First-principles data

| compound | space group | system | method | remark | result |
|---|---|---|---|---|---|
| Pd4Ge | Cmmm | - | PET-OMat-S (machine-learned potential) | without LO-TO splitting | highest-frequency Γ mode without LO–TO splitting 227 cm-1 |
| Ta3Cu | Pm-3n | - | EAM (force field) | without LO-TO splitting | highest-frequency Γ mode without LO–TO splitting 232 cm-1 |
| Ta8Ag | I4/mmm | - | HSE03 | - | calculated VBM–CBM gap 0.00 eV |
| B11 TiAu | P4/nmm | +1.6% uniaxial strain along [001] | DFT (PBEsol) | - | lowest zone-center optical phonon frequency (negative if imaginary) 103.1 cm-1 |
| Ca2CdO3 | P-3m1 | - | SevenNet-0 (machine-learned potential) | - | V/N 14.0 A^3/atom |
| Ta7Pt | I4/mmm | -0.5% uniaxial strain parallel to [100] | PET-MAD-S 1.6 (machine-learned potential) | - | lowest zone-center optical phonon frequency (negative if imaginary) 98.58 cm-1 |
| LiBeP | P63/mmc | - | MACE-MPA-0 (machine-learned potential) | doubtful: the cell is unstable against strain in DFT | C11 12.03 GPa; C12 170.2 GPa; C13 26.84 GPa; C33 143.4 GPa; C44 -9.46 GPa |
| CaCo2SiSb | I4mm | -1.2% biaxial strain in the (001) plane | HSE06 hybrid DFT | - | lowest zone-center optical phonon frequency (negative if imaginary) 170.3 cm-1 |
| rocksaline MgMoN2 | - | -0.8% uniaxial strain parallel to [11-20] | DFT (PBEsol) | - | energy relative to the unstrained structure 1.073 meV atom⁻¹; axial stress under uniaxial loading (tensile positive) -4.170 GPa |
| CaZn2Al | R-3m | - | r2SCAN meta-GGA | - | intrinsic resistivity at 300 K 20.4 micro-ohm cm |
| Zn2SnSiAs4 | I-42m | - | MACE-MPA-0 (machine-learned potential) | - | V/N 24.2 A^3/atom |
| In5PAs4 | I-4m2 | (001) biaxial strain, ε = +2.4% | DFT (PBEsol) | - | energy relative to the unstrained structure 7.041 meV atom⁻¹; ⟨σ∥⟩ (tension positive) 1.679 GPa |
| SnGe3C2 | P3m1 | 5 GPa | PET-MAD-S 1.6 (machine-learned potential) | - | lowest zone-center optical phonon frequency (negative if imaginary) 81.72 cm-1 |
| Hg6SeSTe4 | C2 | - | r2SCAN meta-GGA | - | E_f -0.19 eV/atom |
| L12 TiPd3 | Pm-3m | (111) biaxial strain, ε = -1.5% | MEAM (force field) | - | lowest zone-center optical phonon frequency (negative if imaginary) 135.5 cm-1 |
| VPd7 | I4/mmm | +2% uniaxial strain along [110], other dimensions held | DFT (PBEsol) | without LO-TO splitting | highest-frequency Γ mode without LO–TO splitting 222 cm-1 |